First-principles data

| crystal | space group | case | method | result |
|---|---|---|---|---|
| collinsite (Ca₂MgH₄P₂O₁₀) | - | +2% (001) biaxial strain, out-of-plane dimension fixed | vdW-DF-C09 | reciprocal of the direction-averaged inverse hole effective mass 3.106 m₀ |
| Zn₂SSe | P3m1 | - | revPBE+D3(BJ) | V/N 20.8 Å^3/atom |